Crystal	Space group	Functional	Valence-band spin-splitting energy [meV]	VB spin-splitting coefficient α [eV Å]	SOC-induced conduction-band spin splitting [meV]	Spin-splitting coefficient α for conduction electrons [eV Å]
B₃Na₃O₉Sc₂	R-3c	r2SCAN + SOC	0.00	0.00	0.00	0.00
KC6O3NH2Cl2	P-1	r2SCAN + SOC	0.00	0.00	0.00	0.00
sodium thallium aluminum bromide NaTl₂AlBr₆	P-3m1	r2SCAN + SOC	0.00	0.00	0.00	0.00
Ca₃Ge₃In₂O₁₂	Ia-3d	r2SCAN + SOC	0.00	0.00	0.00	0.00